First-principles data

When a Ga atom (neighbours O at 1.84, 1.86 and 1.96 Å; H at 1.58 Å; nearest metal In at 2.80 Å; 1.58 Å from the defect) at an O vacancy holding two H (charge 0; as two H on metals; the missing O was bonded to 2 In and 1 Ga; nearest metals Ga at 1.8 Å, In at 2.3 Å, In at 2.4 Å, Ga at 3.2 Å and Ga at 3.4 Å) in low-density a-InGaZnO4 (ρ = 5.24 g/cm³) is calculated with r2SCAN ΔSCF (remark: not checked against measurements; a learned potential made the glass), the XPS chemical shift ΔEb of the Ga 2p level relative to its mean in the defect-free film is -0.09 eV.